According to DFT-PBEsol, the band of the O-C stretch of CH3 bonded to O (the 3rd highest in wavenumber of 3 such; one mode per cell) at the reacting site after the step O-H* + Hf(OMe)4 → O-Hf(OMe)3* + MeOH on (101) surface of α-cristobalite SiO2 with 4.9 Q³ silanols/nm² (computational cell 1.6 nm² in area) (remark: not checked against measurements; the product may have lower forms) has an infrared intensity per cell for polarization perpendicular to the surface of 7.5 km/mol.